formula; space group; functional; result
Sr4In2N; I41/amd; r2SCAN; "4d-projected local density of states at the Fermi level per eV per strontium atom 0.33; 5s-projected local density of states at the Fermi level per eV per indium atom 0.010; 5p-projected local density of states at the Fermi level per eV per indium atom 0.71; 2p-projected local density of states at the Fermi level per eV per nitrogen atom 0.047"
Mg₂AuGe; P4/mmm; r2SCAN; "5d-projected local density of states at the Fermi level per eV per gold atom 0.070; 4s-projected local density of states at the Fermi level per eV per germanium atom 0.043; 4p-projected local density of states at the Fermi level per eV per germanium atom 0.62"
DyGa₆; P4/nbm; r2SCAN; "5d-projected local density of states at the Fermi level per eV per dysprosium atom 0.23; 4s-projected local density of states at the Fermi level per eV per gallium atom 0.029; 4p-projected local density of states at the Fermi level per eV per gallium atom 0.091"
Sr2Au8Bi; C2/m; r2SCAN; "4d-projected local density of states at the Fermi level per eV per strontium atom 0.35; 5d-projected local density of states at the Fermi level per eV per gold atom 0.066; 6s-projected local density of states at the Fermi level per eV per bismuth atom 0.031; 6p-projected local density of states at the Fermi level per eV per bismuth atom 0.67"
Mg5Ga6; Cmmm; r2SCAN; "4s-projected local density of states at the Fermi level per eV per gallium atom 0.028; 4p-projected local density of states at the Fermi level per eV per gallium atom 0.38"
La₂Ir₁₂P₇; P6̄; r2SCAN; "5d-projected local density of states at the Fermi level per eV per lanthanum atom 0.34; 4f-projected local density of states at the Fermi level per eV per lanthanum atom 0.058; 5d-projected local density of states at the Fermi level per eV per iridium atom 0.67; 3p-projected local density of states at the Fermi level per eV per phosphorus atom 0.22"
MgIr₂Ge; Fm3̄m; r2SCAN; "5d-projected local density of states at the Fermi level per eV per iridium atom 0.32; 4s-projected local density of states at the Fermi level per eV per germanium atom 0.17; 4p-projected local density of states at the Fermi level per eV per germanium atom 0.090"
Ce4Pa3UN8; R-3m; r2SCAN; 2p-projected local density of states at the Fermi level per eV per nitrogen atom 0.028
LaCo₂Ga; Pmma; r2SCAN; "5d-projected local density of states at the Fermi level per eV per lanthanum atom 0.61; 4f-projected local density of states at the Fermi level per eV per lanthanum atom 0.12; 3d-projected local density of states at the Fermi level per eV per cobalt atom 0.84; 4s-projected local density of states at the Fermi level per eV per gallium atom 0.052; 4p-projected local density of states at the Fermi level per eV per gallium atom 0.58"
NbVPd2; P4/mmm; r2SCAN; "4d-projected local density of states at the Fermi level per eV per niobium atom 1.16; 3d-projected local density of states at the Fermi level per eV per vanadium atom 1.85; 4d-projected local density of states at the Fermi level per eV per palladium atom 0.37"
RuPdZnSn; Pmmm; r2SCAN; "4d-projected local density of states at the Fermi level per eV per ruthenium atom 0.72; 4d-projected local density of states at the Fermi level per eV per palladium atom 0.23; 3d-projected local density of states at the Fermi level per eV per zinc atom 0.008; 5s-projected local density of states at the Fermi level per eV per tin atom 0.029; 5p-projected local density of states at the Fermi level per eV per tin atom 0.30"
Pd8AlBi2; C2/m; r2SCAN; "4d-projected local density of states at the Fermi level per eV per palladium atom 0.25; 3p-projected local density of states at the Fermi level per eV per aluminum atom 0.27; 6s-projected local density of states at the Fermi level per eV per bismuth atom 0.056; 6p-projected local density of states at the Fermi level per eV per bismuth atom 0.42"
Y₄ScPd₅; P4/mmm; r2SCAN; "4d-projected local density of states at the Fermi level per eV per yttrium atom 0.67; 3d-projected local density of states at the Fermi level per eV per scandium atom 0.77; 4d-projected local density of states at the Fermi level per eV per palladium atom 0.18"
Pd₆Au₃Zn; P2₁/m; r2SCAN; "4d-projected local density of states at the Fermi level per eV per palladium atom 0.83; 5d-projected local density of states at the Fermi level per eV per gold atom 0.19; 3d-projected local density of states at the Fermi level per eV per zinc atom 0.007"
Zr₂BBi; P6₃/mmc; r2SCAN; "4d-projected local density of states at the Fermi level per eV per zirconium atom 0.70; 2p-projected local density of states at the Fermi level per eV per boron atom 0.11; 6s-projected local density of states at the Fermi level per eV per bismuth atom 0.013; 6p-projected local density of states at the Fermi level per eV per bismuth atom 0.44"
La₃CTe; P2₁/m; r2SCAN+rVV10; "5d-projected local density of states at the Fermi level per eV per lanthanum atom 0.67; 4f-projected local density of states at the Fermi level per eV per lanthanum atom 0.048; 2p-projected local density of states at the Fermi level per eV per carbon atom 0.079; 5s-projected local density of states at the Fermi level per eV per tellurium atom 0.005; 5p-projected local density of states at the Fermi level per eV per tellurium atom 0.063"
Sc₅Sb₂Te₂; Cmce; r2SCAN; "3d-projected local density of states at the Fermi level per eV per scandium atom 1.27; 5s-projected local density of states at the Fermi level per eV per antimony atom 0.008; 5p-projected local density of states at the Fermi level per eV per antimony atom 0.10; 5s-projected local density of states at the Fermi level per eV per tellurium atom 0.005; 5p-projected local density of states at the Fermi level per eV per tellurium atom 0.053"
Y2FeIrO7; Imma; r2SCAN+U; "4d-projected local density of states at the Fermi level per eV per yttrium atom 0.015; 3d-projected local density of states at the Fermi level per eV per iron atom 0.041; 5d-projected local density of states at the Fermi level per eV per iridium atom 0.44; 2p-projected local density of states at the Fermi level per eV per oxygen atom 0.060"
Zr₂CoPd; C2/m; r2SCAN; "4d-projected local density of states at the Fermi level per eV per zirconium atom 0.60; 3d-projected local density of states at the Fermi level per eV per cobalt atom 0.29; 4d-projected local density of states at the Fermi level per eV per palladium atom 0.088"
Ba2Pd3Ga; Cmcm; r2SCAN; "5d-projected local density of states at the Fermi level per eV per barium atom 0.39; 4d-projected local density of states at the Fermi level per eV per palladium atom 0.10; 4s-projected local density of states at the Fermi level per eV per gallium atom 0.12; 4p-projected local density of states at the Fermi level per eV per gallium atom 0.41"
TlMnGeSe₃; P2₁/m; r2SCAN+rVV10; "6s-projected local density of states at the Fermi level per eV per thallium atom 0.035; 6p-projected local density of states at the Fermi level per eV per thallium atom 0.12; 3d-projected local density of states at the Fermi level per eV per manganese atom 0.53; 4s-projected local density of states at the Fermi level per eV per germanium atom 0.069; 4p-projected local density of states at the Fermi level per eV per germanium atom 0.085; 4p-projected local density of states at the Fermi level per eV per selenium atom 0.35"
PdPtBi; C2/m; r2SCAN; "4d-projected local density of states at the Fermi level per eV per palladium atom 0.38; 5d-projected local density of states at the Fermi level per eV per platinum atom 0.40; 6s-projected local density of states at the Fermi level per eV per bismuth atom 0.075; 6p-projected local density of states at the Fermi level per eV per bismuth atom 0.45"
Ba₃Pt₂InO₉; P6₃/mmc; r2SCAN; "5d-projected local density of states at the Fermi level per eV per barium atom 0.077; 5d-projected local density of states at the Fermi level per eV per platinum atom 1.41; 5s-projected local density of states at the Fermi level per eV per indium atom 0.002; 5p-projected local density of states at the Fermi level per eV per indium atom 0.013; 2p-projected local density of states at the Fermi level per eV per oxygen atom 0.50"
PtCu₃Au; C2/c; r2SCAN; "5d-projected local density of states at the Fermi level per eV per platinum atom 0.30; 3d-projected local density of states at the Fermi level per eV per copper atom 0.13; 5d-projected local density of states at the Fermi level per eV per gold atom 0.072"